First-principles data

compound & symmetry & system & theory & remark & result \\
\hline
the gas-phase reaction PH2(OEt) → PH2(OH) + C2H4 & - & - & transition-state theory on ωB97M(2)//PBE0-D3(BJ) & not checked against measurements & log10 of the high-pressure-limit unimolecular rate constant k∞ in s⁻¹ at 200 °C -15.8; log10 of the high-pressure-limit unimolecular rate constant k∞ in s⁻¹ at 300 °C -10.6; log10 of the high-pressure-limit unimolecular rate constant k∞ in s⁻¹ at 400 °C -7.0 \\
the gas-phase dissociative ionization e⁻ + CF3NO → CF2NO⁺ (much stretched) + F + 2 e⁻ & - & parent molecule: trifluoronitrosomethane & r2SCAN-D4//ωB97X-D3(BJ) & a ground state's spin is unsure; DFT may falsely share the charge between the ion's pieces & thermochemical reaction threshold ΔE(0 K) 13.77 eV \\
Mo(110) surface with a 1/2 ML (2×1) oxygen overlayer in threefold sites & - & C atom (bonded to 3 H and O; C-O 1.40 Å; one of 2 alike) of intact adsorbed Hf(OMe)4, coverage 0.89 per nm² & PBEsol ΔSCF on r2SCAN+rVV10 geometries & its lab check passed, but had no case like this; the hole is probably overscreened in this small cell & E$_B$(C 1s) (E$_F$ = 0, calibrated to one experimental line) 286.39 eV \\
Re(0001) at a terrace loading of 5.7 Cl/nm² & - & etch step *ReCl4 + *Cl → ReCl5(g) (the Re is an adatom, and takes Cl from the terrace), 1.05 nm² cell & RPBE//r2SCAN+rVV10 & not checked against measurements; the saddle may be that of another motion & E$_a$ 0.47 eV \\
Ta(HBr)(NH$_2$) adsorbed on the N-terminated (10-11) surface of ε-TaN & - & - & RPBE//rev-vdW-DF2 & the same calculation in rev-vdW-DF2 missed its lab check & formation energy (reference phases: Ta(s), HBr(g), NH$_3$(g), H$_2$(g)) -0.33 eV \\
gas-phase reaction GaCl2(OMe) → GaCl(OMe) + Cl & - & - & a collision-limit estimate on ωB97M(2)//PBE0-D3(BJ) & not checked against measurements & common logarithm of an upper bound on the high-pressure-limit rate constant in s⁻¹ at 200 °C -28.3; common logarithm of an upper bound on the high-pressure-limit rate constant in s⁻¹ at 300 °C -20.4; common logarithm of an upper bound on the high-pressure-limit rate constant in s⁻¹ at 400 °C -14.9 \\
CH3C(CH3)NH adsorbed on Co/Si-terminated CoSi(100) & - & - & detailed balance with unit sticking on rev-vdW-DF2 & this method missed its lab check on binding energies & log10(k$_{des}$/s⁻¹) at 200 °C 0.8; log10(k$_{des}$/s⁻¹) at 300 °C 3.9; log10(k$_{des}$/s⁻¹) at 400 °C 6.0 \\
AlSb & No. 216 & Ga dopant on an Al site & DD-RSH-CAM & - & single stable charge state of the dopant 0.00 e \\